Computed values

According to PBEsol, hexagonal ordered Cs₀.₅Rb₀.₅MgBr₁.₅I₁.₅ [P6̄m2] (remark: doubtful: the cell and its end members may not have kept one structure) has an alloy formation enthalpy from the P6̄m2 parent compounds Cs₂Mg₂Br₃I₃ and Rb₂Mg₂Br₃I₃ of 0.973 meV per atom.